Computed values

Within scalar-relativistic Hartree-Fock, the argon–cadmium neutral-atom pair in isolation (lowest state found, E(AB) − E(A) − E(B)) (remark: not checked against measurements) is found to have a two-body interaction energy at 2.2 Å separation of 2.517 eV, a two-body interaction energy at 2.4 Å separation of 1.512 eV, a two-body interaction energy at 2.6 Å separation of 0.937 eV, a two-body interaction energy at 2.8 Å separation of 0.591 eV, a two-body interaction energy at 3 Å separation of 0.375 eV and a two-body interaction energy at 3.25 Å separation of 0.212 eV. the argon–iodine neutral-atom pair in isolation (lowest state found, E(AB) − E(A) − E(B)) was studied in scalar-relativistic Hartree-Fock (remark: not checked against measurements), where its two-body interaction energy at 0.6 Å separation equals 1009.4 eV, its two-body interaction energy at 0.7 Å separation equals 609.9 eV, its two-body interaction energy at 0.8 Å separation equals 391.7 eV, its two-body interaction energy at 0.9 Å separation equals 264.7 eV, its two-body interaction energy at 1 Å separation equals 183.7 eV and its two-body interaction energy at 1.1 Å separation equals 129.1 eV. an isolated pair of neutral Cl and Hg atoms (lowest electronic state found, relative to the separate atoms) was studied in scalar-relativistic MP2 (remark: not checked against measurements), where its two-body interaction energy at 0.45 Å separation equals 2640.6 eV, its two-body interaction energy at 0.5 Å separation equals 1918.8 eV, its two-body interaction energy at 0.6 Å separation equals 1083.7 eV, its two-body interaction energy at 0.7 Å separation equals 646.0 eV, its two-body interaction energy at 0.8 Å separation equals 388.4 eV and its two-body interaction energy at 0.9 Å separation equals 237.7 eV. the carbon–rubidium neutral-atom pair in isolation (lowest state found, E(AB) − E(A) − E(B)) was studied in scalar-relativistic ωB97M-V (remark: not checked against measurements), where its two-body interaction energy at 0.125 Å separation equals 10427.9 eV, its two-body interaction energy at 0.15 Å separation equals 7517.0 eV, its two-body interaction energy at 0.2 Å separation equals 4342.8 eV, its two-body interaction energy at 0.25 Å separation equals 2802.8 eV, its two-body interaction energy at 0.3 Å separation equals 1914.8 eV and its two-body interaction energy at 0.35 Å separation equals 1323.1 eV. an isolated pair of neutral Mo and Re atoms (lowest electronic state found, relative to the separate atoms) was studied in scalar-relativistic Hartree-Fock (remark: not checked against measurements; lacks spin-orbit coupling, which matters here), where its two-body interaction energy at 1.1 Å separation equals 137.1 eV, its two-body interaction energy at 1.2 Å separation equals 83.67 eV, its two-body interaction energy at 1.3 Å separation equals 51.34 eV, its two-body interaction energy at 1.4 Å separation equals 31.80 eV, its two-body interaction energy at 1.5 Å separation equals 20.25 eV and its two-body interaction energy at 1.6 Å separation equals 13.22 eV. the titanium–cadmium neutral-atom pair in isolation (lowest state found, E(AB) − E(A) − E(B)) was studied in scalar-relativistic r²SCAN (remark: not checked against measurements; the basis may hold a barely bound electron too tightly), where its two-body interaction energy at 0.25 Å separation equals 10813.8 eV. Within scalar-relativistic CCSD(T), the beryllium–bromine neutral-atom pair in isolation (lowest state found, E(AB) − E(A) − E(B)) (remark: not checked against measurements) is found to have a two-body interaction energy at 0.8 Å separation of 77.32 eV, a two-body interaction energy at 0.9 Å separation of 51.17 eV, a two-body interaction energy at 1 Å separation of 33.34 eV, a two-body interaction energy at 1.1 Å separation of 20.86 eV, a two-body interaction energy at 1.2 Å separation of 12.21 eV and a two-body interaction energy at 1.3 Å separation of 6.354 eV. the hydrogen–ruthenium neutral-atom pair in isolation (lowest state found, E(AB) − E(A) − E(B)) was studied in scalar-relativistic r²SCAN (remark: not checked against measurements), where its two-body interaction energy at 0.25 Å separation equals 581.5 eV, its two-body interaction energy at 0.3 Å separation equals 401.6 eV, its two-body interaction energy at 0.35 Å separation equals 285.2 eV, its two-body interaction energy at 0.4 Å separation equals 205.0 eV, its two-body interaction energy at 0.45 Å separation equals 148.4 eV and its two-body interaction energy at 0.5 Å separation equals 108.3 eV. the manganese–germanium neutral-atom pair in isolation (lowest state found, E(AB) − E(A) − E(B)) was studied in scalar-relativistic CCSD(T) (remark: not checked against measurements), where its two-body interaction energy at 0.9 Å separation equals 162.3 eV, its two-body interaction energy at 1 Å separation equals 101.5 eV, its two-body interaction energy at 1.2 Å separation equals 40.79 eV, its two-body interaction energy at 1.3 Å separation equals 26.24 eV, its two-body interaction energy at 1.5 Å separation equals 10.59 eV and its two-body interaction energy at 1.6 Å separation equals 6.453 eV. an isolated pair of neutral Li and Cd atoms (lowest electronic state found, relative to the separate atoms) was studied in scalar-relativistic ωB97M-V (remark: not checked against measurements), where its two-body interaction energy at 0.8 Å separation equals 76.60 eV, its two-body interaction energy at 0.9 Å separation equals 49.14 eV, its two-body interaction energy at 1 Å separation equals 32.09 eV, its two-body interaction energy at 1.1 Å separation equals 21.51 eV, its two-body interaction energy at 1.2 Å separation equals 14.83 eV and its two-body interaction energy at 1.3 Å separation equals 10.47 eV. the lithium–indium neutral-atom pair in isolation (lowest state found, E(AB) − E(A) − E(B)) was studied in scalar-relativistic CCSD(T) (remark: not checked against measurements), where its two-body interaction energy at 0.1 Å separation equals 9840.9 eV, its two-body interaction energy at 0.125 Å separation equals 6782.9 eV, its two-body interaction energy at 0.15 Å separation equals 4934.2 eV, its two-body interaction energy at 0.2 Å separation equals 2931.4 eV, its two-body interaction energy at 0.25 Å separation equals 1891.5 eV and its two-body interaction energy at 0.3 Å separation equals 1260.1 eV. the sulfur–xenon neutral-atom pair in isolation (lowest state found, E(AB) − E(A) − E(B)) was studied in scalar-relativistic ωB97M-V (remark: not checked against measurements), where its two-body interaction energy at 3.25 Å separation equals 0.018 eV.